Simulation summary

With r²SCAN, we obtain for NaNO [P21/c] a mean electron mass of 6.40 electron masses.
With r²SCAN, we obtain for Mg2ZrIn [P4/mmm] a plasma frequency of 4.09 eV, a rms Fermi velocity of 5.38 ×10⁵ m/s, a resistivity times mean free path of 17.8 ×10⁻¹⁶ Ω m², a lowest plasma frequency of 4.06 eV, a highest plasma frequency of 4.10 eV and a resistivity times mean free path along best axis of 16.6 ×10⁻¹⁶ Ω m².
With r²SCAN, we obtain for tetragonal Mg₃Pt₂Ag [P4/mmm, no. 123] an interband ε2 (0.5 eV) of 84, an interband ε2 (0.75 eV) of 47, an interband ε2 (1 eV) of 31, an interband ε2 (1.25 eV) of 18, an interband ε2 (1.5 eV) of 17 and an interband ε2 (2 eV) of 11.
With r²SCAN, we obtain for orthorhombic Sr₇GeN₆ [Pbcn, no. 60] a hole mass (along c) of 4.2 m_e, a hole mass (along b) of 12 m_e and a hole mass (along a) of 13 m_e.